DFT results

OH-terminated amorphous Al₂O₃ (7.2 OH nm⁻²), reaction O-H* + MoCl5 → O-MoCl4* + HCl at a full inhibitor layer of acetylacetone (enol) (bound by Hacac + OH* → C5H7O2* + H2O; 3.6 per nm²), lateral cell area 1.11 nm², under 10 Pa of gas
functional: transition-state theory on rev-vdW-DF2//r²SCAN+rVV10
remark: not checked against measurements; a surface atom is drawn up, over an unknown barrier; an unconfirmed saddle; one patch of a glass that a learned potential made; the adsorbed precursor is ionized, so this holds only at about one per cell; the slab has a lower form; with estimated vibrations
common logarithm of the net per-site reaction rate in s⁻¹ at 250 °C, competition from other reactions ignored: -13.9
common logarithm of the net per-site reaction rate in s⁻¹ at 400 °C, competition from other reactions ignored: -11.3
common logarithm of the net per-site reaction rate in s⁻¹ at 550 °C, competition from other reactions ignored: -9.7

Al,Nb-codoped polar orthorhombic Hf₀.₅Zr₀.₅O₂ (Pca2₁) with 12.5% Al and 12.5% Nb on the cation sites, cell and ions relaxed to zero stress, single Hf₁₂Zr₁₂Al₄Nb₄O₆₄ SQS cell
functional: LDA
remark: not checked against measurements
average high-frequency dielectric constant ε∞: 5.38

Cu solute at the bcc Mo Σ5 (001) twist grain boundary, one segregated atom for every 0.99 nm² of boundary
functional: r2SCAN
remark: this method missed its lab check
segregation energy at the most stable site, relative to a substitutional site in bulk Mo (negative = favorable segregation): -0.89 eV

gas-phase dissociative electron attachment e⁻ + InCl2(OSiMe3) → InCl(OSiMe3)⁻ + Cl
functional: PBE0-D3(BJ)//ωB97X-D3(BJ)
remark: not checked against measurements
thermochemical threshold Eth(0 K): 0.57 eV

amorphous Si₃N₄ with 4.3 NH₂ and 4.3 NH per 100 Å² of surface, RuO4 adsorbed on a full inhibitor layer of benzotriazole (bound by benzotriazole + NH2* → C6H4N3* + NH3; 3.4 per nm²), cell footprint 1.16 nm²
functional: transition-state theory on r²SCAN+rVV10
remark: not checked against measurements; one patch of a glass that a learned potential made; the slab has a lower form; with estimated vibrations
kB T² d ln k_des/dT for molecular desorption at 250 °C: 0.62 eV
log10 of the desorption prefactor of the molecularly adsorbed species in s⁻¹ at 250 °C: 15.4
log10 of the first-order rate constant for molecular desorption in s⁻¹ at 150 °C: 8.0
log10 of the first-order rate constant for molecular desorption in s⁻¹ at 250 °C: 9.4
log10 of the first-order rate constant for molecular desorption in s⁻¹ at 350 °C: 10.4

gaseous HfPh(OMe)3, name: trimethoxo(phenyl)hafnium
functional: PBE0-D3(BJ)//ωB97X-D3(BJ)
remark: not checked against measurements
vertical ionization energy: 8.43 eV
adiabatic ionization energy (rearranged cation): 7.80 eV

amorphous SiO₂ surface with 4.1 OH groups per nm², band of the Si-O stretch of O bonded to Hf and Si (one mode per cell) at the reacting site before the step O-H* + O-Hf(NEtMe)3* → (O)2Hf(NEtMe)2* + HNEtMe (earlier: Hf(NEtMe)4 binds at O-H and loses NEtMe as HNEtMe), cell covering 1.5 square nanometres
functional: rev-vdW-DF2
remark: not checked against measurements; one small patch, and a learned potential made the glass
per-cell infrared absorption intensity for light polarized normal to the surface: 160 km/mol

aqueous Si-O scission with HF₂⁻ as the etching species (Si(OH)F₂-OSiH₃ cluster for SiO₂), 1 further explicit water, etchant at 1 mol/L, associative path
functional: DLPNO-CCSD(T)/CBS//B3LYP-D4 plus ωB97M-V/SMD solvation
remark: this method missed its lab check; the change with temperature is unreliable; with so few waters the separated reactants lie too high, so the etchant seems too reactive
log10(k_Eyring/s⁻¹) per bond at 80 °C with 1 mol/L etchant: 6.6

amorphous 3:1:1 indium-gallium-zinc oxide, In atom (bonded to 6 O; 3.58 Å from the defect) at an O vacancy (charge +2; the missing O was bonded to 4 In; nearest metals In at 2.3 Å, In at 2.4 Å, In at 2.5 Å, In at 2.6 Å and In at 3.6 Å)
functional: HSE06 on r²SCAN geometries
remark: such values missed their lab check, which had only other elements; a learned potential made the glass; the sign means little, as η is near 1
C_Q (e²qQ/h) of ¹¹⁵In: -133 MHz

an adlayer of CH3 on Ir(211), 1.09 nm² cell
functional: rev-vdW-DF2
E_ads per adsorbate at 0.9 nm⁻² (average, negative = bound): -2.71 eV
E_ads per adsorbate at 3.7 nm⁻² (average, negative = bound): -2.59 eV
E_ads per adsorbate at 5.5 nm⁻² (average, negative = bound): -2.42 eV
E_ads per adsorbate at 6.4 nm⁻² (average, negative = bound): -2.38 eV
E_ads per adsorbate at 8.2 nm⁻² (average, negative = bound): -2.27 eV
E_ads per adsorbate at 9.1 nm⁻² (average, negative = bound): -2.19 eV

2H-tungsten disulphide, substitutional sodium impurity at the tungsten site
functional: DD-RSH-CAM
shortest Na–S bond length, q = 0: 2.53 angstrom
displacement of Na from the lattice site in charge state 0: 0.04 angstrom
shortest Na–S bond length, q = -1: 2.53 angstrom
displacement of Na from the lattice site in charge state -1: 0.01 angstrom

solid Al2(C12H18N2O2)(Me)4 (C12H18N2O2 has SMILES CC([O-])=CC(C)=NCCN=C(C)C=C(C)[O-]), molecular crystal, sp. gr. P-1, Z(primitive) = 1
functional: rev-vdW-DF2
closest approach of aluminum and carbon atoms in different molecules: 4.18 angstrom

bare tungsten(110), reaction MoOCl4 → MoOCl3* + Cl* at a full inhibitor layer of trimethoxy(propyl)silane (bound by Si(nPr)(OMe)3 → SiC5H13O2* + CH2O* + ½ H2; 2.0 per nm²), cell footprint 1.48 nm²
functional: rev-vdW-DF2//r²SCAN+rVV10
remark: not checked against measurements; the adsorbed precursor is ionized, so this holds only at about one per cell; the inhibitors move aside, over an unknown barrier
Ea from the adsorbed state: 0.50 eV

ReAl₁₂ (Im-3, cubic), r²SCAN geometry
functional: r²SCAN + Boltzmann transport with a constant relaxation time
remark: this method missed its lab check on Hall coefficients for a constant mean free path
ordinary low-field Hall coefficient RH at 295 K (negative for electrons): 8.31 ×10⁻¹⁰ m³/C

aqueous equilibrium [Cu(H2O)6]²⁺ + C10H12N2O8⁴⁻ ⇌ [Cu(C10H12N2O8)]²⁻ + 6 H2O, ligand, in any protonation state: ethylenediaminetetraacetate
functional: PBE0-D3(BJ)/SMD//B3LYP-D4 with 12 explicit outer waters
remark: the same calculation in ωB97M-V/SMD missed its lab check; the method's mean absolute error on like measurements is 2.2 log units
log₁₀ K_bind (25 °C): 34.7

an extra N atom in amorphous Ta2N, mean over cells, without zero-point energy
functional: r2SCAN
remark: not checked against measurements; exchange with the host's own atoms wasn't searched, and may be easier; for H in metallic glasses such barriers are mostly above the measured ones; a learned potential made the glass
permeation activation energy (per atom, referenced to gas-phase N₂): -0.29 eV
diffusion barrier: 2.16 eV

rutile stannic oxide (P4₂/mnm, tetragonal), interstitial nickel
functional: DD-RSH-CAM
remark: a lower state may be missing; this method missed its lab check on levels
emission bandwidth at room temperature for electron capture by a center of charge +3: 0.78 eV

gaseous ZrCl(OEt), name: chloro(ethoxo)zirconium
functional: r²SCAN-D4//ωB97X-D3(BJ)
remark: not checked against measurements; a ground state's spin is unsure; not a one-electron transition, so may not be a spectrum's first strong band
vertical ionization energy: 6.75 eV

gaseous Re(OH)2⁻, quintet, anion of: dihydroxorhenium
functional: ωB97X-D3(BJ)
distance from the rhenium centre to a ligand oxygen atom: 2.012 angstrom
angle subtended at Re by two O atoms: 176 °

diamond cubic Si (Fd-3m), interstitial Sc, charge +2, spin 1/2, about C3v symmetry, nucleus: Si with 4 Si at 2.34 to 2.48 Å and 1 Sc at 2.83 Å, 2.83 Å from the atom with the most spin, mean of 3 alike
functional: PBEsol on HSE06 geometries
net unpaired spin inside the atomic Voronoi polyhedron: 0.056 electrons

interstitial C near the SiO₂/4H-SiC interfaces on both polar faces, 0.5 Å into 4H-SiC from interface 1 (Si-face (0001), SiO₂/4H-SiC), 2 C + 1 Si bonds at q = +2, 1 C + 3 Si bonds at q = -2
functional: r2SCAN
remark: one site in one model; shallow levels aren't counted; a lower state of another sort isn't counted
stable charge state in the p-type limit (EF at the top of the 4H-SiC valence band): 2 e
stable charge state at the CBM of 4H-SiC: -1 e

OH-terminated β-Ga₂O₃(010) with 5.8 terminal and 5.8 bridging hydroxyls per nm², Cl atom (in Cl3Hf; bonded to Hf; accepting an H bond from O) of the adsorbed product of the step O-H* + HfCl4 → O-HfCl3* + HCl, adsorbed at an areal density of 0.73/nm²
functional: PBEsol ΔSCF on r²SCAN+rVV10 geometries
remark: its lab check passed, but had no case like this; the product may have lower forms
Cl 2p3/2 binding energy (referenced to the vacuum level of the adsorbate-free surface, calibrated to one measured line): 204.13 eV

Si–Ge scission in SiGe by F⁻(aq) with NH₄⁺(aq) (cluster model: Si(GeH₃)(OH)₂-GeH₃), associative route in 1 M pre-associated etchant with 3 extra explicit solvent waters
functional: PBE0-D3(BJ)/SMD//B3LYP-D4
remark: this method missed its lab check; the change with temperature is unreliable; ωB97M-V's barriers for Ge and SiGe are far above those from measured etch rates
log10 of the reaction rate per bond in 1/s from the Eyring equation at 80 °C with the preassociated etchant complex at 1 M: 5.0

InGaZnO₄ (amorphous, low density, 5.53 g/cm³), 96 O atoms, sample 6, generated by quenching, no defect introduced
functional: r2SCAN
remark: not checked against measurements; a learned potential made the glass
mean initial-state 1s binding energy of the 6 O atoms bound to 3 In and 1 Zn minus that of all O atoms: -0.09 eV
mean initial-state 1s binding energy of the 13 O atoms bound to 1 In and 2 Ga minus that of all O atoms: 0.17 eV
initial-state O 1s core-level shift (CLS) averaged over the 10 sites bonded to 1 In, 1 Ga and 1 Zn and referenced to the mean binding energy of all O sites: -0.16 eV
initial-state O 1s core-level shift (CLS) averaged over the 11 sites bonded to 1 In, 1 Ga and 2 Zn and referenced to the mean binding energy of all O sites: 0.26 eV